DFT results

At the HSE06 level, Pt on C's site in C in Fd-3m shows a distance from the Pt atom to its nearest neighbour, C (charge +2) of 1.84 Å, a displacement of the Pt atom from the lattice site (charge +2) of 0.02 Å, a distance from the Pt atom to its nearest neighbour, C (charge +1) of 1.85 Å, a displacement of the Pt atom from the lattice site (charge +1) of 0.09 Å, a distance from the Pt atom to its nearest neighbour, C (charge 0) of 1.83 Å and a displacement of the Pt atom from the lattice site (charge 0) of 0.22 Å.
According to PBEsol on r²SCAN geometries, an extra Au atom in amorphous Ta36Si14N50 (relaxed from the largest voids, mean over sites) (remark: the same calculation in r2SCAN missed its lab check; a learned potential made the glass; the glass settled further at some sites; other atoms move most in some hops; single hops understate the barrier to diffusion) has a barrier of the easiest single hop of 1.24 eV and a solution energy at the easiest hop's saddle (against bulk Au) of 2.15 eV.
According to r²SCAN, cubic elemental rhodium in Fm-3m (under uniaxial strain perpendicular to (100), in-plane lattice parameters fixed) (remark: run without spin, though a magnetic state lies lower at the highest stress; past the first instability in r2SCAN) has a volume change (at 30% tensile strain) of 30.0 %.
According to harmonic transition-state theory on rev-vdW-DF2, the reaction step RhCl(CO)2* + Al(N(CH3)2)2* → Rh(CO)2* + Al(N(CH3)2)2Cl* on RhAl(110) with both Al and Rh in the terminating layer (remark: this method missed its lab check on barriers) has a log10 of the forward rate constant in s⁻¹ (200 °C, per site at unit coverages) of 12.7, a log10 of the forward rate constant in s⁻¹ (300 °C, per site at unit coverages) of 12.8, a log10 of the forward rate constant in s⁻¹ (400 °C, per site at unit coverages) of 12.9 and a log10 of the backward rate constant in s⁻¹ (300 °C, per site at unit coverages) of 5.2.
At the RPBE ΔSCF on r²SCAN+rVV10 geometries level, a surface Co atom (bonded to 4 Si, and to N of the adsorbate; 0.7 Å above the adsorbate-free surface's top heavy atom) beside reacted N2O (split into N2 (on Co) and O (on Si)) on adsorbate-free (111) surface of CoSi2 with Si/Co/Si as its top three atomic layers (surface concentration Γ = 0.91 nm⁻²) (remark: its lab check passed, but had no case like this; other products may be lower) shows a core-level Co 2p3/2 binding-energy shift (relative to the substrate's own line) of -0.34 eV.
At the r²SCAN+rVV10//rev-vdW-DF2 level, *Si2H6 → *SiH3SiH2 + *H on Mo(110) predosed with fluorine to 10.7 atoms nm⁻² (supercell area of 1.12 nm²) (remark: the same calculation in rev-vdW-DF2 missed its lab check on clean surfaces' barriers; the layer rearranges into a higher form than its reference, and a lower one may exist; the layer has a lower arrangement that the search missed) shows a reverse activation barrier from the separately adsorbed products of 2.13 eV.
At the CCSD(T)//ωB97X-D3(BJ) level, fragmentation of a free Ru(N2) molecule into N2⁺ + Ru⁻ by inelastic electron scattering (remark: not checked against measurements; an atom's spin-orbit lowering may be too small) shows a thermochemical threshold energy at 0 K of 14.97 eV.
According to a collision-limit estimate on r²SCAN-D4//PBE0-D3(BJ), the gas-phase reaction TaCl5(thf) → TaCl5 + THF (thf: tetrahydrofuran) (remark: not checked against measurements) has a log10 of an upper bound on the high-pressure rate constant in s⁻¹ (200 °C) of 8.2, a log10 of an upper bound on the high-pressure rate constant in s⁻¹ (300 °C) of 10.0 and a log10 of an upper bound on the high-pressure rate constant in s⁻¹ (400 °C) of 11.3.
According to r²SCAN, an O atom (bonded to 2 In and 1 Zn; 3.17 Å from the defect) at an O vacancy (charge +2; the missing O was bonded to 2 In and 2 Zn; nearest metals Zn at 2.5 Å, Zn at 2.5 Å, In at 2.5 Å, In at 3.0 Å and Zn at 3.1 Å) in non-crystalline In–Ga–Zn oxide with [In]:[Ga]:[Zn] = 2:1:3 (remark: not checked against measurements; a learned potential made the glass; without the cell's charged background, about 0.2 eV higher per unit of positive charge; with the core hole its sign may differ) has an initial-state O 1s binding-energy shift (relative to its element's mean in the defect-free film) of -0.29 eV and an initial-state O 1s binding-energy shift (relative to the same atom without the defect) of -0.12 eV.
At the scalar-relativistic r²SCAN level, an isolated neutral Cl–Nb atom pair (state: lowest found, energy reference: free atoms) (remark: not checked against measurements) shows an interaction energy (0.6 Å apart) of 742.4 eV, an interaction energy (0.7 Å apart) of 459.9 eV, an interaction energy (0.8 Å apart) of 293.0 eV, an interaction energy (0.9 Å apart) of 186.6 eV, an interaction energy (1 Å apart) of 118.4 eV and an interaction energy (1.1 Å apart) of 76.59 eV.
At the scalar-relativistic Hartree-Fock level, an isolated neutral Cl–Mo atom pair (lowest electronic state found, unrestricted calculation) (remark: unlike r2SCAN's) shows a net number of unpaired spins (0.7 Å apart) of 3, a net number of unpaired spins (1 Å apart) of 3, a net number of unpaired spins (1.1 Å apart) of 3, a net number of unpaired spins (1.2 Å apart) of 5 and a net number of unpaired spins (1.3 Å apart) of 5.
At the RPBE//r²SCAN+rVV10 level, the removal of one surface atom as TiCl4(g) on anatase TiO2(001) with 4.7 terminal OH nm⁻², after Cl substitution of 4.7 OH nm⁻² (1.28 nm² supercell) (remark: not checked against measurements; an upper bound) shows a removal energy (at the easiest site found, with any ligands taken from the surface) of 2.13 eV.
According to HSE06 on r²SCAN geometries, an O atom (bonded to 2 In and 1 Ga; 2.85 Å from the defect) at an O vacancy holding one H (charge +1; as H on metal; the missing O was bonded to 3 In and 1 Zn; nearest metals In at 2.1 Å, In at 2.3 Å, Zn at 2.4 Å, In at 2.7 Å and Zn at 3.1 Å) in amorphous In-Ga-Zn oxide (In:Ga:Zn = 4:2:3) (remark: such values missed their lab check; a learned potential made the glass) has a quadrupole coupling C_Q of ¹⁷O of 4.49 MHz.
At the r²SCAN level, a Zn atom (neighbours O at 1.92, 2.05 and 2.05 Å; H at 1.66 Å; nearest metal Zn at 2.72 Å; 1.66 Å from the defect) at an O vacancy holding one H (charge -1; as H on metal; the missing O was bonded to 1 In and 3 Zn; nearest metals Zn at 1.8 Å, Zn at 2.2 Å, In at 2.3 Å, Zn at 2.5 Å and Zn at 3.1 Å) in amorphous In-Zn oxide (In:Zn = 1:5) (remark: such values missed their lab check; a learned potential made the glass; it may ionize in a larger cell; metals trap two of the electrons, and in HSE06 such forms are almost never as stable as charge +1) shows a quadrupole coupling C_Q of ⁶⁷Zn of -12.3 MHz and a field-gradient asymmetry η of 0.72.
According to HSE06, P(Ge) in argutite (germanium(IV) oxide) (Δμi = 0 for all elements, relative to the elemental phases) (remark: not checked against measurements) has a formation energy with Fermi level in mid gap of -0.44 eV, a most stable charge with Fermi level in mid gap of 1 e and a formation energy with Fermi level at valence band top (charge +1) of -2.34 eV.
According to HSE06 ΔSCF on r²SCAN+rVV10 geometries, a surface Zr atom (bonded to 6 O, and to O of the adsorbate; 1.3 Å below the adsorbate-free surface's top heavy atom) beside reacted H2O2 (split into HO2 (on Zr) and H (on O)) on (-111)-oriented monoclinic ZrO2 after surface hydroxylation (4.5 × 10¹⁴ OH/cm² in bridging sites) (surface concentration Γ = 0.75 nm⁻²) (remark: its lab check passed, but had no case like this; other products may be lower; less sure for a transition metal in a compound) has a core-level Zr 3d5/2 binding-energy shift (relative to the substrate's own line) of 0.49 eV.
According to ωB97M-V//ωB97X-D3(BJ), gaseous S3 (name: trisulfur) has a ground-state spin multiplicity of 1.
According to PBEsol on r²SCAN geometries, Cr on Al's site in Al3Sc in Pm-3m has a magnetic moment of Cr of 2.88 μB.
At the r²SCAN on r²SCAN+rVV10 geometries level, a surface Si atom (bonded to H and 2 Si, and to Si of the adsorbate; 0.1 Å above the adsorbate-free surface's top heavy atom; one of 2 alike) beside reacted SiH2 (inserted into a surface Si-Si bond) on 2×1-reconstructed Si(100) slab with both atoms of every dimer singly H-terminated (surface concentration Γ = 0.85 nm⁻²) (remark: other products may be lower) shows a Bader charge of Si (ground state) of 0.67 e and a Bader charge of Si (with the core hole, counting its charge) of -0.79 e.
At the HSE06 on r²SCAN geometries level, an O atom (bonded to 3 Ga; 3.47 Å from the defect) at interstitial H (charge -1; as H on metal; nearest metals Ga at 1.5 Å, Ga at 2.3 Å, Ga at 3.0 Å, Ga at 3.4 Å and Ga at 3.5 Å) in Ga2O3 (amorphous) (remark: such values missed their lab check; a learned potential made the glass; usually not the lowest form at this charge; includes a lasting rearrangement of the glass) shows a quadrupole coupling C_Q of ¹⁷O of 6.31 MHz.
At the ωB97M-V//ωB97X-D3(BJ) level, the gas-phase dissociative electron attachment e⁻ + MoCpMe2 → MoCpMe + CH3⁻ (remark: not checked against measurements; a ground state's spin is unsure) shows a thermochemical threshold energy at 0 K of 2.31 eV.
According to r²SCAN, interstitial Al in CuAl in C2/m (cell with β = 125°) (remark: not checked against measurements; its lowest form is Al on Cu's site plus Cu interstitial) has a migration volume (along b) of 0.1 Å³, a Vineyard attempt frequency (along b) of 9.6 THz and a magnitude of the saddle's imaginary frequency (along b) of 1.7 THz.
At the r²SCAN+rVV10 level, Si-doped t-ZrO2 (P42/nmc, 6.25% Si on cation sites) (lattice-matched to the polar phase's (111) plane under +3% biaxial strain, own minimum-energy orientation, cation disorder from a single Zr30Si2O64 SQS) (remark: this method missed its lab check; the tetragonal cell is distorted, and is tetragonal only on average) shows an energy relative to the monoclinic film of -41.5 meV per formula unit.
According to HSE06 + a hydrogenic model with r²SCAN's band mass, C(As) in CuAu-I GaAlAs2 (ordered alloy) (remark: not checked against measurements) has a transition level above valence band (0/-1) of 0.04 eV and a transition level below conduction band (0/-1) of 1.81 eV.
At the PBE0-D3(BJ)//ωB97X-D3(BJ) level, gaseous C6H5Cl (name: chlorobenzene) shows a vertical ionization energy of 9.02 eV and an adiabatic ionization energy of 8.83 eV.
At the LAK on r²SCAN geometries level, heavily niobium-doped β-Ga2O3 (C2/m) with dopants occupying 4.17% of the gallium sites (1.6×10²¹ atoms/cm³) (periodically repeated neutral dopants, site with 6 O neighbors and point symmetry m, r2SCAN lattice constants of the pristine host, no SOC) (remark: not checked against measurements; dopant states pin the Fermi level, so the carrier count is an estimate) shows a Fermi level above the conduction band edge (undoped host with as many electrons in rigid bands) of 0.628 eV and a density of states at the Fermi level (undoped host with as many electrons in rigid bands) of 1.1e+21 per eV per cm³.
At the PBEsol on HSE06 geometries level, V(Al) in theta-aluminum(III) oxide (charge -1, spin 1, on the Al site with 4 O at a mean 1.77 Å, about C2h symmetry, nucleus: O with 2 Al at 1.89 Å, with the most spin, mean of 2 alike) shows an isotropic ¹⁷O hyperfine coupling a of -15.3 MHz, an axial ¹⁷O hyperfine coupling b (A∥ = a + 2b) of -53.5 MHz, a quadrupole coupling eQVzz/h of ¹⁷O of -11.8 MHz and a net spin on the atom (in its Voronoi cell) of 0.725 electrons.
At the PBE0-D3(BJ) on r²SCAN+rVV10 geometries level, the reaction Si-O + HF → Si-F + H-O of one molecule with one Si-O bond in amorphous phase of MgSiO3 (for a representative 1.61 Å bond between the Si under attack (bound to 4 O) and the leaving-group O (bound to 2 Si and 1 Mg, at 126° and 130° to the bond)) (remark: barely checked against measurements; a learned potential made the glass; other bonds change too; probably about 0.2 eV too low, to judge by coupled cluster on molecules; the search is unsure in glasses with a metal; the attacked bond doesn't fully break; a higher saddle may lie on the way) shows a transition-state energy (relative to the free gas and the empty glass) of 1.35 eV.
At the r²SCAN level, GaN (space group P6_3mc) doped with 9.2×10²⁰ cm⁻³ of Zn replacing 2.08% of the Ga atoms (regularly spaced neutral dopants, constrained to the pristine r2SCAN cell, no SO coupling) (remark: not checked against measurements) shows a Fermi level below the valence band edge (undoped host with as many holes in jellium) of 0.133 eV.
At the r²SCAN+rVV10 level, wurtzite-type GaN with lanthanum substituted on 33.3% of the cation sites (biaxially strained (+1%) (0001) film, single Ga32La16N48 SQS, coherent polarization reversal through the layered hexagonal phase) shows a volume per cation site (at the transition state) of 30.23 Å³, a c/a ratio (at the transition state) of 1.677 and a calculated band gap (at the transition state) of 1.10 eV.
At the transition-state theory on r²SCAN+rVV10 level, bis(ethylcyclopentadienyl)ruthenium adsorbed on a full inhibitor layer of N,N-dimethylaniline (bound by PhNMe2 → C8H10N* + ½ H2; 2.2 per nm²) on clean (100) surface of TiN (surface cell area 1.78 nm², p = 10 Pa) (remark: not checked against measurements; its electronic state is in doubt; with estimated vibrations) shows a log10 of the equilibrium fractional coverage by the intact molecule, ignoring reactions (250 °C) of -7.5.
At the HISS level, N on O's site in amorphous In-Ga oxide (In:Ga = 1:5) (at an O site originally bonded to Ga at 1.85 Å, Ga at 1.86 Å, In at 2.18 Å, Fermi level at the conduction band minimum, against ½N2 and ½O2) (remark: a learned potential made the glass; not checked against measurements, and a related check on crystals missed; a single hole may be bound too weakly; one site in one model) shows a formation energy (charge 0) of 4.56 eV.